DFT results

orthorhombic BiSbS3 (Pnma) by r2SCAN+D4 => enthalpy of formation -0.4 eV atom⁻¹
orthorhombic SnBaS3 (Pnma) by HSE06+D3 => volume 23 A^3/atom
orthorhombic RuO2F2 (Cmce) by HSE06+D3 => volume 13 A^3/atom
rhombohedral NbNiBiPbO6 (R3) by r2SCAN+U => elastic shear modulus 47.7 GPa, tensile modulus 127 GPa